DFT-r2SCAN predicts that BeCd2ZnSe4 [R3m] has a heat of formation of -0.74 eV per atom.

SevenNet-0 (machine-learned potential) gives tetragonal CuYP2 [I-4m2] an incompressibility of 102 GPa.

PET-MAD-S 1.6 (machine-learned potential) predicts that SrV2PdO8 [P-3] has a volume per atom of 13.5 Å³ per atom.

M11-L predicts that rhombohedral WCd2MgO6 [R3] has a calculated direct band gap of 3.178 eV.

PET-OMAD-S (machine-learned potential) predicts that trigonal BiYO2S [P3m1] has a volume per atom of 17.1 Å³ per atom.

DFT-r2SCAN gives tetragonal BeHg2MgTe4 [P-4m2] a volume per atom of 31.5 Å³ per atom.

SOGGA gives rhombohedral CdMgO2 [R3m] (at a pressure of 4 GPa) (remark: doubtful) a relative permittivity ε_r (electronic contribution, averaged over directions) of 4.998 and a direction-averaged n(0) of 2.236.

revTPSS predicts that monoclinic Cd4Se2STe [Pm] has a volume per atom of 29.7 Å³ per atom.

DFT-r2SCAN gives Sc4NSe3 [Cmmm] an electrical resistivity at 300 K of 64.0 μΩ-cm.

rev-vdW-DF2 gives tetragonal LiH4WNS4 [I-4] a volume per atom of 16.9 Å³ per atom.

RPA@r2SCAN predicts that NbNi2 [Immm] has a heat of formation of -0.23 eV per atom.

PBEsol+DMFT gives Ru2HfGe2 [I4/mmm] a max. long-lived d moment (PM state) of 0.039 μ_B, a largest instantaneous d-shell moment m_inst of 1.440 μ_B and a mass enhancement factor of 1.077.